* ordered Ag5PS4I1.5Cl0.5 (Cm): GGA-PBE ρ 5.189 g cm⁻³, average nearest-neighbor distance ⟨dNN⟩ 2.388 Å, lattice parameter along the a axis 13.15 Å, b-axis length 15.18 Å, unit cell dimension c 6.771 Å, cell angle beta (conventional cell) 120.8 degrees
* Li3Au (Fm-3m), Mg substitutional on Li (next to 8 Li), on 1 of 24 sublattice sites: PET-OMAD-S (machine-learned potential) energy of substitution -0.11 eV
* PtCuAl4 (I422), (100) face, film thickness 6.0 Å: revPBE (remark: doubtful: it includes the strain energy of another functional's geometry) surface energy 1.38 J m-2
* strontium fluoride (SrF2), (110)-cut slab, ~8 Å thick, outermost Sr replaced by Ca: optB88-vdW valence band maximum below the vacuum level 7.12 eV
* W3MoSe4Te3S (Pm): LDA calculated band gap Eg 0.61 eV
* ordered In0.25Ga0.75S (P3m1), Zn substitutional on In, on 1 of 4 sublattice sites: HSE03 (remark: doubtful) total spin magnetic moment of the cell 0.500 μB, highest spin moment of any atom 0.043 μB
* Pt2AgZn (P4/mmm), (110) face, film thickness 6.1 Å: GGA-PBE calculated band gap Eg 0.00 eV
* β-silver selenide, (100) face, film thickness 4.5 Å: revPBE valence band maximum below the vacuum level 5.42 eV
* ordered Ge0.5Si0.5O2 (P21/c), (001) face, film thickness 7.0 Å: GGA-PBEsol valence band maximum below the vacuum level 7.18 eV
* hexagonal-diamond Ge (P63/mmc), (11-20) surface, 12.2 Å film, hydrogen-capped: SCAN (remark: doubtful: it includes the strain energy of another functional's geometry) surface formation energy with respect to the bulk and H2 molecules 0.383 J m-2
* Fe3Ni2, (0001)-cut slab, approximately 8 Å thick, {111} in cubic notation: GGA-PBE N(E) within ~0.2 eV of EF 1.358 states/eV per atom, degree of spin polarisation around EF -68.89 %, highest spin moment of any atom 3.058 μB
* TiTaNbAl9 (Fmm2), Cd substituting for Al (next to 8 Al, 1 Nb, 1 Ta and 2 Ti), 1 in 27: revPBE (remark: doubtful: it includes the strain energy of another functional's geometry) energy of substitution 1.29 eV